Calculated properties

tetragonal rutile stannic oxide, Zn-Zn pair (Zn_Sn–Zn_Sn), charge -3, spin 1/2, about Cs symmetry, nucleus: Sn with 6 O at 2.00 to 2.10 Å, 2.1 Å from the atom with the most spin
functional: DFT-HSE06
remark: the isotropic part lacks core polarization
isotropic ¹¹⁹Sn hyperfine coupling constant A_iso: 226 MHz
axial component b of the tin-119 hyperfine tensor (A∥ = A_iso + 2b): 8.79 MHz

monoclinic hafnia, Sn-In pair (Sn_Hf–In_Hf), charge 0, spin 1/2, about C1 symmetry, nucleus: Sn with 7 O at 2.03 to 2.44 Å, part of the defect, 5.22 Å from the atom with the most spin
functional: DD-PBE0 on HSE06 geometries
remark: a lower, rearranged state exists; the isotropic part lacks core polarization
isotropic ¹¹⁹Sn hyperfine coupling constant A_iso: 2.50 MHz
axial component b of the tin-119 hyperfine tensor (A∥ = A_iso + 2b): -0.18 MHz